First-principles data

- α-cristobalite SiO2(101) with 4.9 single silanols per nm², band of the skeletal bend at C bonded to Mo and O (mixed with the skeletal bend at Mo bonded to five C and O; the highest in wavenumber of 4 such; one mode per cell) at the reacting site after the step Mo(CO)6 → Mo(CO)5* + CO, 1.6 nm² cell: rev-vdW-DF2 (remark: such values missed their lab check in r2SCAN+rVV10; the product may have lower forms) harmonic vibrational frequency 590 cm-1